Computed values

PBEsol gives orthorhombic Co₅Ti₆ [Immm, #71] (remark: without LO-TO splitting) an ω_max(Γ) of 315 1/cm. r2SCAN gives trigonal CdHgSSe [P3m1, #156] (-0.8% biaxial strain in the (0001) plane) (remark: without LO-TO splitting) an ω_max(Γ) of 251 1/cm. LDA predicts that monoclinic IrAgCu₂ [P2/m, #10] (remark: without LO-TO splitting) has an ω_max(Γ) of 268 1/cm. PET-OMAD-S (machine-learned potential) predicts that cubic Na₂AgRhCl₆ [Fm3̄m, #225] (remark: without LO-TO splitting) has an ω_max(Γ) of 335 1/cm. MACE-MPA-0 (machine-learned potential) gives cubic WCd₁₂ [Im3̄, #204] (remark: without LO-TO splitting) an ω_max(Γ) of 129 1/cm. Stillinger-Weber (force field) predicts that rhombohedral Cd₃Hg₂SSe₄ [R3m, #160] (remark: without LO-TO splitting) has an ω_max(Γ) of 357 1/cm. r2SCAN gives orthorhombic In₂GaPAs₂ [Imm2, #44] (remark: without LO-TO splitting) an ω_max(Γ) of 324 1/cm. PET-OMat-S (machine-learned potential) gives tetragonal Au₄Sn₃Sb [I4/mmm, #139] (remark: without LO-TO splitting) an ω_max(Γ) of 112 1/cm. SevenNet-l3i5+D3(BJ) (machine-learned potential) predicts that SnCd4Te5 [R3m] (remark: without LO-TO splitting) has an ω_max(Γ) of 158 1/cm. LDA gives cubic CuSi₂ [Fm3̄m, #225] (remark: without LO-TO splitting) an ω_max(Γ) of 240 1/cm. MACE-MPA-0 (machine-learned potential) gives trigonal Al₄N₂AsSb [P3m1, #156] (remark: without LO-TO splitting) an ω_max(Γ) of 613 1/cm. PBEsol gives tetragonal USn [I4₁/amd, #141] (remark: without LO-TO splitting) an ω_max(Γ) of 158 1/cm. optB86b-vdW predicts that Ni2Si [Fm-3m] (remark: without LO-TO splitting) has an ω_max(Γ) of 393 1/cm. PBEsol predicts that monoclinic NiTlSe [C2/m, #12] (remark: without LO-TO splitting) has an ω_max(Γ) of 286 1/cm. PET-MAD-S 1.6 (machine-learned potential) gives In5GaN4Sb2 [Pmm2] (remark: without LO-TO splitting) an ω_max(Γ) of 627 1/cm. PET-OMat-S (machine-learned potential) predicts that trigonal VRu₂NbN₄ [P3m1, #156] (remark: without LO-TO splitting) has an ω_max(Γ) of 630 1/cm. GFN1-xTB (tight binding) gives trigonal W₃S₅Se [P3m1, #156] (remark: doubtful: it relaxed to a cell whose proportions differ from the given one's by over 8%; without LO-TO splitting) an ω_max(Γ) of 445 1/cm. vdW-DF2 predicts that tetragonal Cs₂InCl₅ [P4/mmm, #123] (remark: without LO-TO splitting) has an ω_max(Γ) of 243 1/cm. r2SCAN gives LuAgSe2 [P-421m] (remark: without LO-TO splitting) an ω_max(Γ) of 198 1/cm. r2SCAN+D3(BJ) gives triclinic C₁₈H₁₀Te₄ [P1̄, #2] (at 1.5 GPa) (remark: without LO-TO splitting) an ω_max(Γ) of 3230 1/cm. MACE-MPA-0 (machine-learned potential) gives PtNi2Si [I-4m2] (remark: without LO-TO splitting) an ω_max(Γ) of 264 1/cm. MACE-MPA-0 (machine-learned potential) predicts that rhombohedral TaNb₂W₄Cr [R3̄m, #166] (remark: without LO-TO splitting) has an ω_max(Γ) of 250 1/cm. PBEsol gives InGa3BP5 [R3m] (remark: without LO-TO splitting) an ω_max(Γ) of 716 1/cm. PET-OMAD-S (machine-learned potential) predicts that rhombohedral CdPb₄S₄Se [R3m, #160] (remark: without LO-TO splitting) has an ω_max(Γ) of 227 1/cm. BLYP predicts that cubic HfMnRhGe [F4̄3m, #216] (remark: without LO-TO splitting) has an ω_max(Γ) of 203 1/cm. BLYP gives CsKZn2As2 [P-3m1] (remark: without LO-TO splitting) an ω_max(Γ) of 214 1/cm. MACE-MPA-0+D3(BJ) (machine-learned potential) gives CB4Cl6O [R3m] (at 1.5 GPa) (remark: without LO-TO splitting) an ω_max(Γ) of 2139 1/cm. N12 predicts that tetragonal Tl₂MnF₄ [I4/mmm, #139] (remark: without LO-TO splitting) has an ω_max(Γ) of 370 1/cm. EAM (force field) predicts that monoclinic Ta₅W₂ [C2/m, #12] (remark: without LO-TO splitting) has an ω_max(Γ) of 178 1/cm. vdW-DF-cx gives cubic SrWF₆ [Fm3̄m, #225] (started as Fm-3m) (remark: without LO-TO splitting) an ω_max(Γ) of 655 1/cm. PBEsol gives orthorhombic Nb₆Cr₅Ni [Immm, #71] (remark: without LO-TO splitting) an ω_max(Γ) of 282 1/cm. PBEsol predicts that AlB2-type VB2 [P6/mmm] (-2.4% biaxial strain in the (0001) plane, other dimensions held) (remark: without LO-TO splitting) has an ω_max(Γ) of 1040 1/cm.